First-principles data

a-InGaZnO₄ (cooling rate 3 K/ps), Ga atom (bonded to 5 O; 3.12 Å from the defect) at an O vacancy (charge +2; the missing O was bonded to 3 In; nearest metals In at 2.3 Å, In at 2.6 Å, In at 2.7 Å, Ga at 2.8 Å and Ga at 3.1 Å) by LAK on r2SCAN geometries (remark: such values missed their lab check; a learned potential made the glass) → gallium-71 quadrupolar coupling C_Q -7.5 MHz
non-crystalline In–Ga–Zn oxide with [In]:[Ga]:[Zn] = 1:3:2, Ga atom (bonded to 5 O; 3.91 Å from the defect) at an O vacancy holding two H (charge +2; as one H on metal and a hydroxyl; the missing O was bonded to 2 In, 1 Ga and 1 Zn; nearest metals Ga at 1.7 Å, In at 2.2 Å, Zn at 2.6 Å, In at 2.7 Å and Ga at 3.7 Å) by HSE06 on r2SCAN geometries (remark: such values missed their lab check; a learned potential made the glass) → gallium-71 quadrupolar coupling C_Q -13.2 MHz
non-crystalline In–Ga–Zn oxide with [In]:[Ga]:[Zn] = 1:1:2, Ga atom (bonded to 5 O; 2.49 Å from the defect) at an O vacancy holding one H (charge +1; as H on metal; the missing O was bonded to 1 In, 1 Ga and 2 Zn; nearest metals Zn at 1.6 Å, In at 2.0 Å, Ga at 2.5 Å, Zn at 3.1 Å and Zn at 3.3 Å) by r2SCAN (remark: such values missed their lab check; a learned potential made the glass; includes a lasting rearrangement of the glass) → gallium-71 quadrupolar coupling C_Q -27.0 MHz, quadrupole asymmetry parameter η 0.54
non-crystalline In–Ga–Zn oxide with [In]:[Ga]:[Zn] = 2:1:1, Ga atom (bonded to 4 O; 3.54 Å from the defect) at an O vacancy (charge +2; the missing O was bonded to 2 In and 2 Zn; nearest metals Zn at 1.8 Å, Zn at 2.1 Å, In at 2.3 Å, In at 2.7 Å and Ga at 3.3 Å) by HSE06 on r2SCAN geometries (remark: such values missed their lab check; a learned potential made the glass; includes a lasting rearrangement of the glass) → gallium-71 quadrupolar coupling C_Q 10.4 MHz
a-GaZnO (Ga:Zn = 1:1), Ga atom (bonded to 4 O; 3.08 Å from the defect) at interstitial H (charge +1; as a hydroxyl; nearest metals Ga at 2.4 Å, Ga at 2.6 Å, Zn at 2.6 Å, Zn at 2.6 Å and Zn at 2.6 Å) by LAK on r2SCAN geometries (remark: such values missed their lab check; a learned potential made the glass; includes a lasting rearrangement of the glass) → gallium-71 quadrupolar coupling C_Q 9.9 MHz
non-crystalline In–Ga–Zn oxide with [In]:[Ga]:[Zn] = 2:2:1, Ga atom (bonded to 4 O; 3.63 Å from the defect) at interstitial H (charge +1; as a hydroxyl; nearest metals Zn at 2.4 Å, In at 2.6 Å, In at 2.7 Å, Zn at 2.8 Å and Ga at 2.9 Å) by LAK on r2SCAN geometries (remark: such values missed their lab check; a learned potential made the glass) → gallium-71 quadrupolar coupling C_Q -14.0 MHz
non-crystalline In–Ga–Zn oxide with [In]:[Ga]:[Zn] = 4:2:3, Ga atom (bonded to 4 O; 3.75 Å from the defect) at an O vacancy holding one H (charge -1; as H on metal; the missing O was bonded to 2 In and 2 Zn; nearest metals In at 2.1 Å, Zn at 2.2 Å, Zn at 2.3 Å, In at 2.4 Å and In at 2.8 Å) by r2SCAN (remark: such values missed their lab check; a learned potential made the glass; it may ionize in a larger cell; metals trap two of the electrons, and in HSE06 such forms are almost never as stable as charge +1) → gallium-71 quadrupolar coupling C_Q -18.8 MHz, quadrupole asymmetry parameter η 0.72
a-InGaO (In:Ga = 1:1), Ga atom (neighbours O at 1.82, 1.83 and 1.90 Å; H at 1.62 Å; nearest metal Ga at 3.15 Å; 1.62 Å from the defect) at an O vacancy holding one H (charge +1; as H on metal; the missing O was bonded to 1 In and 2 Ga; nearest metals Ga at 1.7 Å, In at 2.2 Å, Ga at 2.8 Å, In at 3.4 Å and Ga at 3.6 Å) by HSE06 on r2SCAN geometries (remark: such values missed their lab check; a learned potential made the glass; includes a lasting rearrangement of the glass) → gallium-71 quadrupolar coupling C_Q 17.6 MHz, quadrupole asymmetry parameter η 0.69
amorphous Ga2O3, Ga atom (bonded to 4 O at 1.81 to 1.94 Å), defect-free, quenched sample 3 by r2SCAN (remark: such values missed their lab check; a learned potential made the glass) → gallium-71 quadrupolar coupling C_Q 22.3 MHz, quadrupole asymmetry parameter η 0.86
non-crystalline In–Ga–Zn oxide with [In]:[Ga]:[Zn] = 1:2:1, Ga atom (bonded to 5 O; 3.87 Å from the defect) at interstitial H (charge -1; as H on metal; nearest metals Zn at 1.5 Å, Ga at 2.1 Å, In at 3.3 Å, Zn at 3.4 Å and Ga at 3.5 Å) by HSE06 on r2SCAN geometries (remark: such values missed their lab check; a learned potential made the glass; usually not the lowest form at this charge; includes a lasting rearrangement of the glass; the sign means little, as η is near 1) → gallium-71 quadrupolar coupling C_Q 11.0 MHz
non-crystalline In–Ga–Zn oxide with [In]:[Ga]:[Zn] = 3:1:1, Ga atom (bonded to 4 O; 3.00 Å from the defect) at an O vacancy holding one H (charge +1; as H on metal; the missing O was bonded to 2 In and 2 Zn; nearest metals Zn at 1.8 Å, In at 2.2 Å, Zn at 2.6 Å, In at 3.1 Å and Ga at 3.1 Å) by HSE06 on r2SCAN geometries (remark: such values missed their lab check; a learned potential made the glass) → gallium-71 quadrupolar coupling C_Q -18.3 MHz
amorphous Ga-Zn oxide (Ga:Zn = 5:1), Ga atom (bonded to 4 O; 2.97 Å from the defect) at interstitial H (charge -1; as a hydroxyl; nearest metals Ga at 2.3 Å, Zn at 2.8 Å, Ga at 3.0 Å, Ga at 3.1 Å and Ga at 3.1 Å) by HSE06 on r2SCAN geometries (remark: such values missed their lab check; a learned potential made the glass; metals trap two of the electrons, and in HSE06 such forms are almost never as stable as charge +1; the sign means little, as η is near 1) → gallium-71 quadrupolar coupling C_Q -17.4 MHz
a-GaZnO (Ga:Zn = 1:5), Ga atom (bonded to 4 O; 3.81 Å from the defect) at an O vacancy (charge +2; the missing O was bonded to 1 Ga and 3 Zn; nearest metals Zn at 2.1 Å, Zn at 2.2 Å, Zn at 2.3 Å, Ga at 2.4 Å and Zn at 3.5 Å) by HSE06 on r2SCAN geometries (remark: such values missed their lab check; a learned potential made the glass; includes a lasting rearrangement of the glass) → gallium-71 quadrupolar coupling C_Q 17.1 MHz
a-InGaO (In:Ga = 1:5), Ga atom (neighbours O at 1.89, 1.90, 1.93 and 2.20 Å; H at 1.55 Å; nearest metal Ga at 2.69 Å; 1.55 Å from the defect) at an O vacancy holding one H (charge -1; as H on metal; the missing O was bonded to 3 Ga; nearest metals Ga at 2.1 Å, Ga at 2.2 Å, Ga at 2.3 Å, Ga at 3.1 Å and Ga at 3.7 Å) by LAK on r2SCAN geometries (remark: such values missed their lab check; a learned potential made the glass; metals trap two of the electrons, and in HSE06 such forms are almost never as stable as charge +1; includes a lasting rearrangement of the glass) → gallium-71 quadrupolar coupling C_Q -30.6 MHz, quadrupole asymmetry parameter η 0.52
amorphous In-Ga-Zn oxide (In:Ga:Zn = 1:4:1), Ga atom (bonded to 4 O; 3.97 Å from the defect) at interstitial H (charge +1; as a hydroxyl; nearest metals Ga at 2.5 Å, Ga at 2.5 Å, Ga at 2.7 Å, Ga at 2.7 Å and Ga at 2.8 Å) by LAK on r2SCAN geometries (remark: such values missed their lab check; a learned potential made the glass) → gallium-71 quadrupolar coupling C_Q 14.7 MHz
non-crystalline In–Ga–Zn oxide with [In]:[Ga]:[Zn] = 1:1:4, Ga atom (bonded to 3 O and 1 H; to 4 O without the defect; 1.91 Å from the defect) at an O vacancy holding two H (charge +2; as one H on metal and a hydroxyl; the missing O was bonded to 2 Ga and 1 Zn; nearest metals Ga at 1.8 Å, Zn at 1.9 Å, Ga at 2.0 Å, Ga at 3.2 Å and Ga at 3.4 Å) by r2SCAN (remark: such values missed their lab check; a learned potential made the glass) → gallium-71 quadrupolar coupling C_Q 39.3 MHz, quadrupole asymmetry parameter η 0.22
non-crystalline In–Ga–Zn oxide with [In]:[Ga]:[Zn] = 1:3:6, Ga atom (bonded to 4 O; 3.58 Å from the defect) at interstitial H (charge -1; as H on metal; nearest metals Zn at 1.7 Å, Zn at 1.7 Å, Zn at 2.9 Å, Ga at 3.0 Å and Zn at 3.3 Å) by LAK on r2SCAN geometries (remark: such values missed their lab check; a learned potential made the glass; usually not the lowest form at this charge; includes a lasting rearrangement of the glass) → gallium-71 quadrupolar coupling C_Q 21.9 MHz
a-GaZnO (Ga:Zn = 1:2), Ga atom (bonded to 5 O; 3.77 Å from the defect) at interstitial H (charge -1; as H on metal; nearest metals Zn at 1.6 Å, Zn at 1.7 Å, Zn at 2.9 Å, Ga at 3.0 Å and Zn at 3.2 Å) by LAK on r2SCAN geometries (remark: such values missed their lab check; a learned potential made the glass; usually not the lowest form at this charge) → gallium-71 quadrupolar coupling C_Q -13.6 MHz